DFT results

α-cristobalite SiO2(101) with 4.9 single silanols per nm², band of the torsion of OH bonded to Si (one mode per cell) at the reacting site after the step Hf-O-H* + SiMe3(NMe2) → Hf-O-SiMe3* + HNMe2 (earlier: HfCl4 binds at O-H and loses Cl as HCl, then H2O replaces the grafted group's Cl with OH, releasing HCl (three times)), 1.6 nm² cell; PBEsol (remark: such values missed their lab check in r2SCAN+rVV10; another conformer than in r2SCAN+rVV10; the product may have lower forms); harmonic wavenumber: 865 cm-1
Pca2_1 Hf0.5Zr0.5O2(001) ferroelectric capacitor with Si-terminated CoSi2(001) electrodes under short-circuit boundary conditions, 8 cation planes thick, ordered alloy, fluorite-type CoSi2 strained to fit the film, abrupt single-domain model, polarization counted from cubic fluorite, with 1/2 O removed for each outermost cation at its top interface, at the top electrode; PBEsol with a finer k-mesh on r2SCAN+rVV10 geometries (remark: the same calculation in r2SCAN+rVV10 missed its lab check; the electrode is strained by up to 5.1%; includes any change in the interface's bonding); change in the electron barrier on polarization switching (pointing away from the electrode minus toward it): 0.37 eV
[Pd(C2H7NO)2]²⁺ in aqueous solution, square planar, singlet, ligand bound by 2 alcohol OH and 2 amine N, protonated at coordinated alcohol O ×2; ligand, in any protonation state: ethanolamine; B3LYP-D4/C-PCM with no outer waters; O-H bond length of the most positive H: 0.974 Å; zero-point energy: 539.9 kJ/mol; coordination number of Pd: 4
anatase TiO2 (I41/amd), Sc on Ti's site, charge 0, spin 1/2, about C2v symmetry, nucleus: Ti with 6 O at 1.83 to 2.09 Å, 2.09 Å from the atom with the most spin, mean of 2 alike; DD-PBE0 on HSE06 geometries (remark: a lower, rearranged state exists); isotropic ⁴⁷Ti hyperfine coupling a: 2.75 MHz; axial ⁴⁷Ti hyperfine coupling b (A∥ = a + 2b): -0.17 MHz; quadrupole coupling eQVzz/h of ⁴⁷Ti: 22.1 MHz; net spin on the atom (in its Voronoi cell): -0.022 electrons
amorphous InZnO_x (In/Zn = 1/2), O atom (bonded to 2 In and 2 Zn at 1.95 to 2.25 Å), defect-free, quenched sample 3; LAK on r2SCAN geometries (remark: such values missed their lab check; a learned potential made the glass); quadrupole coupling C_Q of ¹⁷O: -1.62 MHz
ligand release Al(CH3CH(CH2)CH3)Cl* → AlCl* + CH3CH(CH2)CH3* on the Al-terminated D023 ZrAl3(110) slab; rev-vdW-DF2 (remark: this method missed its lab check); activation barrier from the adsorbed reactant: 0.57 eV
polar orthorhombic HfO2 (space group 29) with cation-site Nd at 6.25% and compensating O vacancies on 1.56% of the O sublattice, (111) film at 0% biaxial strain, one quasi-random Hf30Nd2O63 cell, uniform polarization reversal with oxygen crossing the cation planes, through Pbcm; PBEsol (remark: not checked against measurements); switching barrier: 154.7 meV per formula unit; energy of the reversed state relative to the start, with the dopants left in place: 4.4 meV per formula unit; spontaneous polarization (half the charge switched along c): 66.7 μC/cm²
zinc-blende ZnS (F-43m), complex formed by a silver substitutional on zinc and a zinc vacancy defect, in its lowest form at each charge; r2SCAN (remark: not checked against measurements); lowest principal value of the elastic dipole (positive if it expands the crystal) (charge -2, Fermi level at the valence band top): -4.1 eV; middle principal value of the elastic dipole (positive if it expands the crystal) (charge -2, Fermi level at the valence band top): 0.2 eV; highest principal value of the elastic dipole (positive if it expands the crystal) (charge -2, Fermi level at the valence band top): 0.7 eV
NO adsorbate on the Ir(111) slab with a pre-existing adlayer of 1.9 Cp rings/nm², 1.61 nm² cell; r2SCAN+rVV10//rev-vdW-DF2 (remark: the same calculation in rev-vdW-DF2 missed its lab check on clean surfaces; the layer has a lower arrangement that the search missed); adsorption energy (negative if bound): -2.32 eV
amorphous InGaO_x (In/Ga = 1/5), Ga atom (with a share of the trapped electrons; neighbours O at 1.89, 1.89 and 1.91 Å; nearest metal In at 2.58 Å; 3.81 Å from the defect) at an O vacancy holding one H (charge -1; as H on metal; the missing O was bonded to 3 Ga; nearest metals Ga at 1.7 Å, Ga at 1.8 Å, Ga at 2.2 Å, In at 3.2 Å and Ga at 3.4 Å); r2SCAN (remark: such values missed their lab check; a learned potential made the glass; metals trap two of the electrons, and in HSE06 such forms are almost never as stable as charge +1); quadrupole coupling C_Q of ⁷¹Ga: -19.7 MHz; field-gradient asymmetry η: 0.23
OH/H-terminated Si(100)-(2×1) (one of each per dimer, all OH on the same side of the dimer row), band of the Si-O stretch of O bonded to Mo and Si (mixed with the symmetric Mo-O stretch of O bonded to Mo and Si; the higher in wavenumber of 2 such; one mode per cell) at the reacting site after the step O-H* + O-MoO2Cl* → (O)2MoO2* + HCl (earlier: MoO2Cl2 binds at O-H and loses Cl as HCl), 1.2 nm² cell; rev-vdW-DF2 (remark: the product may have lower forms); harmonic wavenumber: 805 cm-1
reaction Hf(NH2)CpCl* → Hf(NH2)(Cp)* + Cl* on Hf/N-terminated HfN(100); rev-vdW-DF2 (remark: this method puts whole depositions too far uphill); reaction energy (each species adsorbed separately): 0.14 eV